{"formula": "Sc2PtGa2", "sg": "P4/mbm", "xc": "r2SCAN", "ε″ (interband, 0.5 eV)": 32, "ε″ (interband, 0.75 eV)": 33, "ε″ (interband, 1 eV)": 36, "ε″ (interband, 1.25 eV)": 18, "ε″ (interband, 1.5 eV)": 14, "ε″ (interband, 2 eV)": 16}
{"formula": "AgPtSe₄ (silver platinum selenide)", "sg": "Imma", "xc": "r2SCAN+rVV10", "ε″ (interband, 3 eV)": 12, "ε″ (interband, 5 eV)": 5.3}
{"formula": "BaSr₂In₂Sb₄ (barium strontium indium antimonide)", "sg": "C2/m", "xc": "r2SCAN+rVV10", "ε″ (interband, 0.5 eV)": 4.1, "ε″ (interband, 0.75 eV)": 5.3, "ε″ (interband, 1 eV)": 11, "ε″ (interband, 1.25 eV)": 18, "ε″ (interband, 1.5 eV)": 16, "ε″ (interband, 2 eV)": 11}
{"formula": "Ti₄BN₂", "sg": "Cmcm", "xc": "r2SCAN", "ε″ (interband, 0.5 eV)": 48, "ε″ (interband, 0.75 eV)": 47, "ε″ (interband, 1 eV)": 41, "ε″ (interband, 1.25 eV)": 32, "ε″ (interband, 1.5 eV)": 22, "ε″ (interband, 2 eV)": 16}